SiC (P6<sub>3</sub>mc), interstitial O at the core of the basal 90° Shockley partial dislocation with C core atoms, 4H polytype, Burgers vector 1/3⟨1-100⟩, line along ⟨11-20⟩, glide plane (0001), core structure: glide set, with the single-period reconstruction, one defect per 12.3 Å of line by dielectric-dependent r2SCAN hybrid on r2SCAN geometries (remark: the same calculation in r2SCAN missed its lab check in Si; the core shifts or is rebuilt, so it depends on the defects' spacing) → binding energy to the dislocation (positive = attractive) for a mid-gap Fermi level, charge state +1 at the core and 0 in the bulk 5.09 eV